{"compound": "4H-silicon carbide", "space_group": "P6_3mc", "system": "As–vacancy pair moving on the Si sublattice, path: the lowest for long-range travel within one plane, charge -2", "method": "HSE06 hybrid DFT", "remark": "a rival form or path lies close; not checked against measurements", "activation volume for migration (positive when the barrier increases with pressure) [Å³]": -2.1}
{"compound": "SiH2SiH2 adsorbate on PtSi(011) with Si termination, indexed with axes b < a < c", "method": "r2SCAN+rVV10//rev-vdW-DF2", "remark": "the same calculation in rev-vdW-DF2 missed its lab check", "formation energy referenced to gas-phase SiH4 and H2 [eV]": -1.76}
{"compound": "gaseous In(NCO)2⁺", "system": "cation of: bis(isocyanato)indium", "method": "ωB97M-V//ωB97X-D3(BJ)", "multiplicity of the most stable spin state": 1}
{"compound": "amorphous InGaZnO_x (In/Ga/Zn molar ratio 2/2/1)", "system": "In atom (bonded to 5 O at 2.07 to 2.29 Å), pristine structure from quench run 2", "method": "r2SCAN with semicore states", "remark": "such values missed their lab check, which had only other elements; a learned potential made the glass", "¹¹⁵In quadrupole coupling C_Q (eQV_zz/h) [MHz]": -229}